Calculated properties

Os2CaO6 in P-31m | derived from displacements and Berry phases for the dielectric response (r2SCAN) | lowest IR-active phonon frequency 175 1/cm